compound & symmetry & case & theory & theoretical electronic band gap [eV] \\
\hline
rhombohedral BiFeO3 & R3c & at 4 GPa & PBE & 1.04 \\